Computed values

- Sc8C3Se3O (space group R-3m), P substituting for C, 1 in 6: r²SCAN+SOC (remark: doubtful: it includes the strain energy of another functional's geometry) substitution energy -0.76 eV